Calculated properties

the reaction Al(acac)I2* → AlI2* + acac* on Al-terminated θ-CuAl2(001), acac: acetylacetonate by rev-vdW-DF2 (remark: DFT didn't follow the whole path) -> Al-O distance in the transition state (breaking bond) 1.83 Å, magnitude of the transition state's imaginary frequency (rigid slab) 63 cm-1, net Bader charge on the adsorbate in the transition state -1.97 e, zero-point correction to the forward barrier -0.03 eV
the reaction Al(CH3CH(CH3)O)(C2H5)* → Al(C2H5)* + CH3CH(CH3)O* on Al-terminated Al3Ti(110) by rev-vdW-DF2 (remark: the saddle has no imaginary mode on a rigid slab) -> Al-O distance in the transition state (breaking bond) 3.17 Å, net Bader charge on the adsorbate in the transition state -1.24 e, zero-point correction to the forward barrier -0.02 eV
the reaction Al(hfac)* → Al* + hfac* on Rh(111), hfac: hexafluoroacetylacetonate by rev-vdW-DF2 -> Al-O distance in the transition state (breaking bond) 2.95 Å, magnitude of the transition state's imaginary frequency (rigid slab) 61 cm-1, net Bader charge on the adsorbate in the transition state 0.01 e, zero-point correction to the forward barrier -0.04 eV
dissociation Al(C2H5)(acac)* → Al(C2H5)* + acac* on the Al/Ni-terminated NiAl(110) surface, acac: acetylacetonate by rev-vdW-DF2 -> Al-O distance in the transition state (breaking bond) 2.70 Å, magnitude of the transition state's imaginary frequency (rigid slab) 115 cm-1, net Bader charge on the adsorbate in the transition state -0.11 e, zero-point correction to the forward barrier -0.05 eV
splitting of surface-bound AlH(acac) into AlH* and acac* at Ru(0001), acac: acetylacetonate by rev-vdW-DF2 -> Al-O distance in the transition state (breaking bond) 2.82 Å, magnitude of the transition state's imaginary frequency (rigid slab) 72 cm-1, net Bader charge on the adsorbate in the transition state 0.24 e, zero-point correction to the forward barrier -0.15 eV
the reaction Al(acac)Cl2* → AlCl2* + acac* on Al/Ir-terminated IrAl(110), acac: acetylacetonate by rev-vdW-DF2 -> Al-O distance in the transition state (breaking bond) 3.19 Å, magnitude of the transition state's imaginary frequency (rigid slab) 17 cm-1, net Bader charge on the adsorbate in the transition state -0.44 e, zero-point correction to the forward barrier -0.05 eV
splitting of surface-bound AlH(acac) into AlH* and acac* at Cu(111), acac: acetylacetonate by rev-vdW-DF2 -> Al-O distance in the transition state (breaking bond) 3.46 Å, magnitude of the transition state's imaginary frequency (rigid slab) 39 cm-1, net Bader charge on the adsorbate in the transition state 0.16 e, zero-point correction to the forward barrier -0.07 eV